DFT results

When Ag3 Ca2 In2 (C2/m, No. 12) is calculated with r2SCAN, the CIELAB lightness L* is 88, the CIELAB red-green coordinate a* is -1, the b* is 7 and the colour coordinate C* (CIELAB) is 7.
When BaCaAg10 (Pmmm) is calculated with r2SCAN, the CIELAB lightness L* is 90, the CIELAB red-green coordinate a* is -1, the b* is 6 and the colour coordinate C* (CIELAB) is 6.
When Au5 Ba1 Ge2 (Immm, No. 71) is calculated with r2SCAN, the CIELAB lightness L* is 78, the CIELAB red-green coordinate a* is 0.00, the b* is 1 and the colour coordinate C* (CIELAB) is 1.
When Ga3 Ni4 Si1 (R3, No. 146) is calculated with r2SCAN, the CIELAB lightness L* is 78, the CIELAB red-green coordinate a* is 0.00, the b* is 4 and the colour coordinate C* (CIELAB) is 4.
When Cu4 Hf1 Zn4 (I4/mmm, No. 139) is calculated with r2SCAN, the CIELAB lightness L* is 83, the CIELAB red-green coordinate a* is 0.00, the b* is 3 and the colour coordinate C* (CIELAB) is 3.
When Ni2 Sb2 Tb1 (P4/nmm, No. 129) is calculated with r2SCAN, the CIELAB lightness L* is 77, the CIELAB red-green coordinate a* is -1, the b* is 4 and the colour coordinate C* (CIELAB) is 4.
We ran r2SCAN on Cu2 La5 Zn5 (C2/m, No. 12) and found that its CIELAB lightness L* is 83, its CIELAB red-green coordinate a* is 0.00, its b* is 8 and its colour coordinate C* (CIELAB) is 8.
When Ag7 Al3 Y2 (P2/m, No. 10) is calculated with r2SCAN, the CIELAB lightness L* is 76, the CIELAB red-green coordinate a* is 6, the b* is 9 and the colour coordinate C* (CIELAB) is 10.
We ran r2SCAN on Bi3 Zn1 Zr5 (P6₃/mcm, No. 193) and found that its CIELAB lightness L* is 76, its CIELAB red-green coordinate a* is 2, its b* is 5 and its colour coordinate C* (CIELAB) is 6.
When Si1 Zr5 (Cmmm, No. 65) is calculated with r2SCAN, the CIELAB lightness L* is 80, the CIELAB red-green coordinate a* is 0.00, the b* is 4 and the colour coordinate C* (CIELAB) is 4.
When Al1 Au1 Ni1 Ti1 (F-43m, No. 216) is calculated with r2SCAN, the CIELAB lightness L* is 71, the CIELAB red-green coordinate a* is 3, the b* is -7 and the colour coordinate C* (CIELAB) is 8.
We ran r2SCAN+rVV10 on Ba2 Bi2 Pt1 (C2/m, No. 12) and found that its CIELAB lightness L* is 66, its CIELAB red-green coordinate a* is 0.00, its b* is -2 and its colour coordinate C* (CIELAB) is 2.
We ran r2SCAN on Cs1 O6 Pt1 U1 (Imma, No. 74) and found that its CIELAB lightness L* is 52, its CIELAB red-green coordinate a* is 0.00, its b* is -9 and its colour coordinate C* (CIELAB) is 9.
When Sc4RhPd2Zn (R-3m) is calculated with r2SCAN, the CIELAB lightness L* is 71, the CIELAB red-green coordinate a* is 2, the b* is 15 and the colour coordinate C* (CIELAB) is 15.
When Au2 Ba1 Ga1 Ge1 (P4/nmm, No. 129) is calculated with r2SCAN, the CIELAB lightness L* is 83, the CIELAB red-green coordinate a* is -3, the b* is 1 and the colour coordinate C* (CIELAB) is 3.
When Ta5MoMn4 (P4/mmm) is calculated with r2SCAN, the CIELAB lightness L* is 81, the CIELAB red-green coordinate a* is 0.00, the b* is 0.00 and the colour coordinate C* (CIELAB) is 0.00.